Computed values

PET-MAD-S 1.6 (machine-learned potential) gives Ta$_{2}$WSi$_{6}$ (C222) a volume of 13.9 Å³ per atom.
mBEEF gives WTi$_{3}$C$_{4}$ (I4/mmm) a volume of 10.0 Å³ per atom.
r²SCAN predicts that Ca2SeTe (P-6m2) has a volume of 36.2 Å³ per atom.
DFT-LDA predicts that NiCu$_{4}$ (I4/m) ((001) plane strained biaxially by +2.4%) has a volume of 11.0 Å³ per atom.
r²SCAN+SOC gives TaTiC (Cm) a volume of 13.4 Å³ per atom.
PET-OMAD-S (machine-learned potential) gives Nb$_{3}$Mo$_{5}$ (Im$\bar{3}$m) a volume of 16.0 Å³ per atom.
GGA-PBEsol predicts that LaPdGeP (P4/nmm) has a volume of 20.7 Å³ per atom.
PET-MAD-S 1.6 (machine-learned potential) gives Pt$_{2}$AgAu (P2/m) ((001) plane strained biaxially by +1%) a volume of 16.3 Å³ per atom.
rVV10 predicts that Hf$_{2}$TiS$_{5}$Se (Cm) (under uniaxial strain of +4.5% in the [100] direction) has a volume of 22.8 Å³ per atom.
MACE-MPA-0 (machine-learned potential) gives Sc$_{6}$CuAuIn$_{4}$ (I4/mmm) ((001) plane strained biaxially by +3%) a volume of 21.6 Å³ per atom.
HSE predicts that Co$_{3}$PtN (Pm$\bar{3}$m) ((001) plane strained biaxially by +2%) has a volume of 11.3 Å³ per atom.
r²SCAN predicts that Nb$_{4}$Au$_{3}$ (P6/mmm) has a volume of 17.8 Å³ per atom.